Computed values

- ordered Hf$_{0.75}$Ti$_{0.25}$N (Pm$\bar{3}$m), Zr-on-Ti substitution, on 1 of 4 sublattice sites: SCAN (remark: doubtful: it includes the strain energy of another functional's geometry) substitution energy E$_{sub}$ -0.08 eV
- Ag$_3$Cl$_2$Br (Immm), Cu-on-Ag substitution (site 1 of 2), on 1 of 15 sublattice sites: MACE-MPA-0 (machine-learned potential) substitution energy E$_{sub}$ 0.24 eV
- TaMoPt$_4$Si$_6$ (Pm), As-on-Si substitution (site 3 of 6), on 1 of 12 sublattice sites: DFT-PBE substitution energy E$_{sub}$ 0.90 eV
- SiC (P3m1), P-on-Si substitution (site 3 of 5), on 1 of 20 sublattice sites: DFT-PBE substitution energy E$_{sub}$ 1.77 eV
- ordered Ge$_{0.5}$Si$_{2.5}$N$_4$ (I$\bar{4}$), S-on-N substitution (next to 1 Ge and 2 Si), on 1 of 16 sublattice sites: PBE+D3(BJ) (remark: doubtful: it includes the strain energy of another functional's geometry) substitution energy E$_{sub}$ 4.31 eV
- Hf2ZrSe6 (P-3m1), Cl substituting for Se (site 2 of 3), 1 in 24: DFT-PBE (remark: doubtful: it includes the strain energy of another functional's geometry) substitution energy E$_{sub}$ -0.63 eV
- HfSn$_3$S$_7$Se (Pm), In-on-Sn substitution (site 3 of 3), on 1 of 6 sublattice sites: PET-MAD-S 1.6+D3(BJ) (machine-learned potential) substitution energy E$_{sub}$ 0.38 eV
- Cu$_3$TeS$_3$Cl (R3m), Br-on-Cl substitution, on 1 of 4 sublattice sites: LAK (remark: doubtful: it includes the strain energy of another functional's geometry) substitution energy E$_{sub}$ 0.56 eV
- TaPO$_5$ (C2/c), As-on-P substitution, on 1 of 4 sublattice sites: DFT-r2SCAN (remark: doubtful) substitution energy E$_{sub}$ 4.25 eV
- In3Ga2AlN6 (P3m1), Ge substituting for In (site 3 of 3), 1 in 9: DFT-PBEsol substitution energy E$_{sub}$ -0.62 eV
- ordered Ge$_{2.5}$Si$_{0.5}$N$_4$ (R$\bar{3}$m), Bi-on-Ge substitution (4-fold site), on 1 of 10 sublattice sites: SCAN (remark: doubtful: it includes the strain energy of another functional's geometry) substitution energy E$_{sub}$ 4.73 eV
- GeSb$_2$Se$_4$ (R3m), Al-on-Ge substitution, on 1 of 4 sublattice sites: DFT (LDA) (remark: doubtful) substitution energy E$_{sub}$ -0.69 eV
- InGaAl2N4 (P-42m), Sn substituting for Ga, under +1% of biaxial strain in the (001) plane, 1 in 4: DFT-PBEsol substitution energy E$_{sub}$ 2.36 eV
- GeSb$_2$Te$_4$ (R$\bar{3}$m), Bi-on-Sb substitution, on 1 of 8 sublattice sites: DFT (LDA) substitution energy E$_{sub}$ -0.01 eV
- In3GaP4 (Amm2), As substituting for P (next to 2 Ga and 2 In), under +2.25% of biaxial strain in the (001) plane, 1 in 16: DFT-PBEsol substitution energy E$_{sub}$ -0.05 eV
- alpha-Si3N4 (P31c), C substituting for N (site 2 of 4), 1 in 16: DFT-PBE substitution energy E$_{sub}$ 3.02 eV
- In2Al3Sb2As3 (Cm), Sn substituting for Sb (next to 1 Al and 3 In), 1 in 6: DFT-PBEsol (remark: doubtful) substitution energy E$_{sub}$ 0.64 eV
- CaCeZr2O7 (Imma), La substituting for Zr (site 2 of 2), 1 in 8: DFT-PBE substitution energy E$_{sub}$ 2.72 eV
- TaWSSe3 (P3m1), Bi substituting for Ta, 1 in 4: MACE-MPA-0 (machine-learned potential) (remark: doubtful: it includes the strain energy of another functional's geometry) substitution energy E$_{sub}$ 4.04 eV
- Cd2SeTe (R3m), As substituting for Te, 1 in 7: DFT-PBEsol (remark: doubtful) substitution energy E$_{sub}$ 1.29 eV
- CsCl-type NiAl, Sn-on-Al substitution, on 1 of 16 sublattice sites: DFT-r2SCAN (remark: doubtful: it includes the strain energy of another functional's geometry) substitution energy E$_{sub}$ 1.75 eV
- β1-Ni$_3$Si, Ag-on-Ni substitution, on 1 of 24 sublattice sites: DFT-PBEsol substitution energy E$_{sub}$ 1.73 eV
- GaAlAs2 (P1), S substituting for As (site 4 of 4), 1 in 16: DFT-r2SCAN substitution energy E$_{sub}$ 0.53 eV
- orthorhombic MgSiN$_2$, O-on-N substitution (site 1 of 2), on 1 of 16 sublattice sites: DFT-PBE (remark: doubtful: it includes the strain energy of another functional's geometry) substitution energy E$_{sub}$ 0.53 eV